First-principles data

monoclinic NiP2, (001)-oriented surface, 9.7 Å thick layer; GGA-PBE (remark: doubtful: it includes the strain energy of another functional's geometry); specific surface energy 1.63 J m-2
L12-ordered CuAu3, (111)-oriented surface, 4.6 Å thick layer; GGA-PBEsol; specific surface energy 1.04 J m-2
MoNi in P4/nmm, tetragonal, (100)-oriented surface, 11.0 Å thick layer; GGA-PBEsol (remark: doubtful: it includes the strain energy of another functional's geometry); specific surface energy 2.67 J m-2
AlInO3 in P63/mmc, hexagonal, (10-10)-oriented surface, 5.6 Å thick layer; GGA-PBE (remark: doubtful: it includes the strain energy of another functional's geometry); specific surface energy 0.76 J m-2
CoAl2 in P2/m, monoclinic, (001)-oriented surface, 12.7 Å thick layer; MACE-MPA-0 (machine-learned potential); specific surface energy 1.64 J m-2
ordered Hf0.5Zr0.5As2 in Pmn21, orthorhombic, (100)-oriented surface, 5.5 Å thick layer; GGA-PBEsol; specific surface energy 1.46 J m-2
Al3N2P in Imm2, orthorhombic, (100)-oriented surface, 10.0 Å thick layer; MACE-MPA-0+D3(BJ) (machine-learned potential); specific surface energy 1.64 J m-2
Te5Se in P2, monoclinic, (100)-oriented surface, 11.6 Å thick layer; GGA-PBE; specific surface energy 0.41 J m-2
Al4P2AsSb in Cm, (010) surface, 4.1 Å film; PBE+D3(BJ) (remark: doubtful: it includes the strain energy of another functional's geometry); specific surface energy 0.80 J m-2
delta′-LiAl3 in Pm-3m, (111) surface, 14.0 Å film; r²SCAN; specific surface energy 0.83 J m-2
rock salt RbH, (110)-oriented surface, 12.6 Å thick layer; GGA-PBEsol; specific surface energy 0.27 J m-2
WTiC2 in R-3m, rhombohedral, (11-20)-oriented surface, 9.1 Å thick layer; GGA-PBE (remark: doubtful: it includes the strain energy of another functional's geometry); specific surface energy 2.95 J m-2
Ge3C in P-6m2, hexagonal, (11-20)-oriented surface, 3.6 Å thick layer; GGA-PBE (remark: doubtful: it includes the strain energy of another functional's geometry); specific surface energy 0.17 J m-2
PtAu in R-3m, (10-10) surface, 4.1 Å film; PET-OMat-S (machine-learned potential); specific surface energy 1.26 J m-2
Pb3S2Se in Immm, orthorhombic, (010)-oriented surface, 6.0 Å thick layer; GGA-PBEsol; specific surface energy 0.18 J m-2
ordered Zr0.5Ti0.5N in P4/mmm, tetragonal, (110)-oriented surface, 8.9 Å thick layer; GGA-PBE; specific surface energy 1.25 J m-2
YF3 in P-3m1, trigonal, (10-10)-oriented surface, 17.0 Å thick layer; AM05 (remark: doubtful: it includes the strain energy of another functional's geometry); specific surface energy 0.29 J m-2
wurtzite CdTe in P63mc, (10-10) surface, 16.2 Å film; bond-order (force field); specific surface energy 0.49 J m-2
MgSiO3 in C2/m, (100) surface, 20.7 Å film; rigid-ion Morse (force field); specific surface energy 1.23 J m-2
cubic Mg2Sn, (111)-oriented surface, 3.9 Å thick layer; LDA (remark: doubtful: it includes the strain energy of another functional's geometry); specific surface energy 0.59 J m-2
SiO2 in Pna21, orthorhombic, (010)-oriented surface, 14.2 Å thick layer; r²SCAN; specific surface energy 2.16 J m-2; vs measured: SiO2 (amorphous): mean surface energy = 0.27 J/m² (surface enthalpy)
beta-Ge3N4 in P63/m, (0001) surface, 4.6 Å film; GGA-PBE (remark: doubtful: it includes the strain energy of another functional's geometry); specific surface energy 1.98 J m-2
NbO in Pm-3m, cubic, (110)-oriented surface, 9.9 Å thick layer; LDA; specific surface energy 3.08 J m-2
anti-CdCl2-type Cs2O, (11-20)-oriented surface, 10.3 Å thick layer; PET-MAD-S 1.6+D3(BJ) (machine-learned potential); specific surface energy 0.34 J m-2
rutile-type RuO2, (001)-oriented surface, 6.2 Å thick layer; MACE-MPA-0 (machine-learned potential); specific surface energy 1.60 J m-2
Ni2GaSb in Pmn21, orthorhombic, (100)-oriented surface, 3.6 Å thick layer; GGA-PBEsol; specific surface energy 1.23 J m-2
TaVO5 in P21/m, (010) surface, 9.4 Å film; GGA-PBE; specific surface energy 0.62 J m-2
WIrO4 in Cmmm, orthorhombic, (010)-oriented surface, 13.5 Å thick layer; WC (remark: doubtful: it includes the strain energy of another functional's geometry); specific surface energy 1.09 J m-2
CuSe2 in Pnnm, orthorhombic, (100)-oriented surface, 5.0 Å thick layer; GGA-PBEsol; specific surface energy 0.52 J m-2
MgCdZnO3 in Cm, monoclinic, (010)-oriented surface, 8.3 Å thick layer; GGA-PBEsol; specific surface energy 1.05 J m-2
SrCu2Ga in R-3m, rhombohedral, (11-20)-oriented surface, 6.3 Å thick layer; PET-MAD-S 1.6 (machine-learned potential); specific surface energy 1.07 J m-2
PtPdSn8 in C222, orthorhombic, (100)-oriented surface, 6.5 Å thick layer; GGA-PBE; specific surface energy 0.42 J m-2